Crystal & System & Method & Remark & Segregation energy from a substitutional site in bulk Ru (negative if bound) (most stable site) [eV] \\
\hline
Mn at the Σ13 symmetric tilt grain boundary of hcp Ru with boundary plane (31-40) and tilt axis [0001] & one solute atom per 0.83 nm² & RPBE & the same calculation in r2SCAN missed its lab check & -0.29 \\